Simulation summary

Q: What does PBEsol+DMFT give for a phosphorus dopant on an antimony site in CoZnSb (F-43m) (1 out of 8)?
A: The maximum long-time d-shell magnetic moment in the paramagnetic phase is 0.226 μB and the largest instantaneous d-electron local moment is 1.347 μB.

Q: What does PBEsol+DMFT give for Bi substituting for Au in B11 TiAu (P4/nmm) (25% Bi)?
A: The maximum long-time d-shell magnetic moment in the paramagnetic phase is 0.376 μB and the largest instantaneous d-electron local moment is 1.708 μB.

Q: What does PBEsol+DMFT give for the (110) facet of CoPt2 (I4/mmm) (3.8 Å thick)?
A: The maximum long-time d-shell magnetic moment in the paramagnetic phase is 1.882 μB and the largest instantaneous d-electron local moment is 2.026 μB.

Task: estimate the PBEsol+DMFT result for a neutral N interstitial in V3N2 (R-3c) (40-atom cell).
Answer: maximum long-time d-shell magnetic moment in the paramagnetic phase 0.204 μB and largest instantaneous d-electron local moment 1.779 μB

Q: What does PBEsol+DMFT give for a gallium dopant on a copper site in MnPtCu2 (I4/mmm) (with 25% gallium)?
A: The maximum long-time d-shell magnetic moment in the paramagnetic phase is 3.717 μB and the largest instantaneous d-electron local moment is 3.837 μB.

Q: What does PBEsol+DMFT give for a strontium dopant on a barium site (site 1 of 2) in NaBa3Ru2O9 (P-3m1) (1 out of 6)?
A: The maximum long-time d-shell magnetic moment in the paramagnetic phase is 1.433 μB and the largest instantaneous d-electron local moment is 2.118 μB.

Q: What does PBEsol+DMFT give for Fe6Ga2Al (C2/m)?
A: The maximum long-time d-shell magnetic moment in the paramagnetic phase is 1.735 μB and the largest instantaneous d-electron local moment is 2.315 μB.

Q: What does PBEsol+DMFT give for the (11-20) facet of RbNiInCl6 (P312) (6.3 Å thick)?
A: The maximum long-time d-shell magnetic moment in the paramagnetic phase is 1.897 μB and the largest instantaneous d-electron local moment is 1.925 μB.

Q: What does PBEsol+DMFT give for the (110) surface of TiFe2Ga (Fm-3m) (8.1 Å film)?
A: The maximum long-time d-shell magnetic moment in the paramagnetic phase is 1.228 μB, the largest instantaneous d-electron local moment is 2.085 μB and the mass enhancement m*/m is 2.211.

Task: estimate the PBEsol+DMFT result for YLuCu4O8 (I-4).
Answer: maximum long-time d-shell magnetic moment in the paramagnetic phase 0.325 μB, largest instantaneous d-electron local moment 0.863 μB and mass enhancement m*/m 2.091

Q: What does PBEsol+DMFT give for TiVS2 (P-31m)?
A: The maximum long-time d-shell magnetic moment in the paramagnetic phase is 0.686 μB, the largest instantaneous d-electron local moment is 2.031 μB and the mass enhancement m*/m is 1.506.

Q: What does PBEsol+DMFT give for NiAg2Cu4 (R3m)?
A: The maximum long-time d-shell magnetic moment in the paramagnetic phase is 0.321 μB, the largest instantaneous d-electron local moment is 1.011 μB and the mass enhancement m*/m is 1.675.